Calculations on a C atom (in C9H17N2Zr; bonded to H, 2 C and Zr; one of 5 alike) of the adsorbed product of the step O-H* + ZrCp(NMe2)3 → O-Zr(C5H5)(NMe2)2* + HNMe2 on hydroxylated monoclinic HfO₂ (1̄11) facet with 2.3 terminal OH and 2.3 μ-OH groups per nm² (adsorbed at a surface density of 0.76 × 10¹⁴ per cm²) with r²SCAN+rVV10 (remark: the product may have lower forms) yield a bond length C-H of 1.08 Å, a shortest bond length C-C of 1.41 Å, a longest bond length C-C of 1.42 Å, a bond length C-Zr of 2.61 Å and a height above the adsorbate-free surface's top heavy atom of 3.0 Å.
Calculations on the etch step PF3(g) → F (on 3 Sr and 1 Ti) + PF2 (on 1 O and 2 Sr), with the surface's Ti-O, Sr-O and Sr-O parted (PF3 breaking its P-F bond) on clean SrO-terminated (001) surface of tetragonal SrTiO₃ (in-plane supercell area: 1.21 nm2) with RPBE//r²SCAN+rVV10 (remark: not checked against measurements; the path starts from an adduct; the saddle covers only a later part of the step; the saddle may be that of another motion) yield an activation barrier (from the start of the path) of -0.32 eV, a transition-state energy (relative to the separated reactants) of -2.36 eV and an overall barrier (largest rise from any state to a later one) of 0.00 eV.
Calculations on the etch step (*Ge)(*Si)(*SiCl)SiCl + Cl(g) → (*Si)(*SiCl)SiCl2 + *Ge• (Cl• breaking the Si-Ge back bond, from the Si side; Ge in place of one of the site's Si neighbours) on Si(100)(2×1)-Cl, one Cl atop each dimer atom (in-plane supercell area: 1.18 nm2) with rev-vdW-DF2//r²SCAN+rVV10 (remark: r2SCAN+rVV10 missed its lab check on barriers; its electronic state is in doubt; other bonds change too; semilocal DFT tends to lower or remove radicals' barriers; the etchant has already bound at the start; the path was followed in a higher electronic state; the saddle may be that of another motion; without the halogen atom's spin-orbit coupling) yield a transition-state energy (relative to the separated reactants) of -0.31 eV.
With HSE06 (relaxed in HSE06), we obtain for self-trapped holes (a peroxide at charge +2) in amorphous In-Ga-Zn oxide (In:Ga:Zn = 2:1:2) (on atoms within a few Å of an O site at the valence band maximum, originally bonded to Zn at 1.91 Å, Zn at 1.95 Å, In at 2.04 Å and Zn at 2.22 Å) (remark: a learned potential made the glass; not checked against measurements, and a related check on crystals missed; one site in one model) a transition level below conduction band (+2/+1) of 1.42 eV, a transition level above valence band (+2/0) of 0.82 eV and a transition level above valence band (+2/+1) of 1.04 eV.
With DD-r²SCAN, we obtain for As on Ge's site next to Sb on Ge's site in rutile GeO2 in P42/mnm (in its lowest form at each charge) (remark: not checked against measurements) a relaxation volume (charge 0) of 16.9 Å³, a slope of the formation energy with tensile biaxial strain in the (001) plane (charge 0) of -313 meV/% and a slope of the formation energy with tensile strain under uniaxial stress along [100] (charge 0) of -82 meV/%.
With PW6B95-D3(BJ)//ωB97X-D3(BJ), we obtain for the reactant complex of the gas-phase protolysis ZrCl4 + CH3CH(CH3)OH → Zr(CH3CH(CH3)O)Cl3 + HCl (singlet) (remark: not checked against measurements) an enthalpy at 298 K relative to the separated reactants of -83.2 kJ/mol.
Calculations on the gas-phase reaction H2O + SiCl(OSiH3)3 → HCl + Si(OH)(OSiH3)3 (second reactant: a molecular model of a chloride; surface modeled: silica) with transition-state theory with Eckart tunneling on r²SCAN-D4//ωB97X-D3(BJ) (remark: not checked against measurements) yield a log10 of the rate constant in cm³ molecule⁻¹ s⁻¹ (100 °C, high-pressure limit) of -24.6, a log10 of the rate constant in cm³ molecule⁻¹ s⁻¹ (200 °C, high-pressure limit) of -22.4, a log10 of the rate constant in cm³ molecule⁻¹ s⁻¹ (300 °C, high-pressure limit) of -20.9 and a log10 of the rate constant in cm³ molecule⁻¹ s⁻¹ (400 °C, high-pressure limit) of -19.8.
Calculations on a complex of a substitutional lanthanum impurity at the hafnium site and a substitutional lanthanum impurity at the hafnium site (La(Hf)–La(Hf)) in hafnon (hafnium silicate) (charge -1, spin 1/2, about C2h symmetry, nucleus: La with 8 O at 2.27 to 2.50 Å, part of the defect, 2.33 Å from the atom with the most spin, mean of 2 alike) with r²SCAN on HSE06 geometries yield a net spin on the atom (in its Voronoi cell) of 0.014 electrons.